Within ωB97M-V/SMD//B3LYP-D4 with no outer waters, the aqueous [Hf(C4H3O6)(H2O)5]⁺ ion (dodecahedral, singlet, ligand bound by 1 alcohol O and 2 carboxyl O, protonated at alcohol O; ligand, in any protonation state: L-tartrate) is found to have an IAO-derived charge on the hafnium atom of 1.76 e, an intrinsic atomic orbital charge on the L-tartrate ligand of -1.82 e, an average H2O ligand charge (IAO) of 0.21 e and an IAO charge on the most positive H of 0.446 e.
the aqueous [Hf(C2H4NO2)(OH)(H2O)4]²⁺ ion (pentagonal bipyramidal, singlet, ligand bound by 1 O on N and 1 carbonyl O, protonated at amide N; ligand, in any protonation state: acetohydroxamate) was studied in ωB97M-V/SMD//B3LYP-D4 with no outer waters, where its IAO-derived charge on the hafnium atom equals 1.74 e, its intrinsic atomic orbital charge on the acetohydroxamate ligand equals -0.28 e, its average H2O ligand charge (IAO) equals 0.22 e, its hydroxo ligand charge q(OH) from IAO population analysis equals -0.35 e and its IAO charge on the most positive H equals 0.450 e.